We ran DFT-r2SCAN on cubic BaNbO3 and found that its r2SCAN resistivity of a square wire of width 8 nm at 300 K is 20.6 micro-ohm cm.
When orthorhombic Y3Ge5 is calculated with DFT-r2SCAN, the r2SCAN resistivity of a square wire of width 8 nm at 300 K is 84.9 micro-ohm cm.
When Lu2ReIr3 [P63/mmc] is calculated with DFT-r2SCAN, the r2SCAN resistivity of a square wire of width 8 nm at 300 K is 22.8 micro-ohm cm.
We ran DFT-r2SCAN on fluorite-type CoSi2 and found that its r2SCAN resistivity of a square wire of width 8 nm at 300 K is 19.1 micro-ohm cm.
We ran DFT-r2SCAN on Hf2ZrC3 [P-3m1] and found that its r2SCAN resistivity of a square wire of width 8 nm at 300 K is 51.7 micro-ohm cm.